barium gold silicide (Ba2Au3Si) (No. 25) by r2SCAN -> spectral width of the hyperbolic regime 0.00 eV, average interband contribution to Im(ε) in the 800–2500 nm range 20
barium iron arsenide (BaFe8As4) (No. 87) by r2SCAN -> K0 89 GPa
C14H34N12O12S4 (P-1) by r2SCAN+rVV10 shifted to the HSE06 gap -> real part of the refractive index at 589 nm with the electric field 38° off the b axis 1.53, n(589 nm) at 28° from the a axis 1.75, real part of the refractive index at 589 nm with the electric field 57° off the b axis 1.77
TlPbInBr6 (P-31c) by r2SCAN+rVV10 -> CBM effective mass 1.60 m₀
intermetallic Mg3Ag4Zn2In2 (No. 164) by r2SCAN -> wavelength of the reflectance dip 720 nm, reflectance at the local minimum of the reflection spectrum 64 %
OsTlOCl4 (No. 12) by HSE06 -> theoretical minimum direct band gap 1.09 eV
ThNH (No. 216) by r2SCAN shifted to the HSE06 gap with spin–orbit coupling -> n(0) 2.54, ε∞ 6.44, refractive index at 589 nm 2.67, Abbe number (νd) 16, lowest photon energy with direct absorption coefficient α_dir ≥ 1 μm⁻¹ 3.78 eV, theoretical offset of the absorption onset above the band gap 0.74 eV
strontium chromium plutonium oxide (Sr2CrPuO6) (No. 2) by r2SCAN+U -> hull distance 28 meV per atom, density 7.06 g/cm3
intermetallic Ba2Mg3Pd2 (No. 12) by r2SCAN -> elastic constant C46 1.3 GPa
sodium lead vanadium fluoride (NaPb2VF8) (No. 2) by HSE06 -> theoretical minimum direct band gap 3.71 eV, theoretical energy gap including spin-orbit interaction 3.64 eV
thallium mercury neptunium bromide (Tl2HgNpBr6) (No. 146) by r2SCAN+U -> theoretical minimum direct band gap 1.62 eV, theoretical energy gap including spin-orbit interaction 1.53 eV
iron palladium arsenide (FePd3As2) (No. 12) by r2SCAN -> g(EF) 0.28 per eV per atom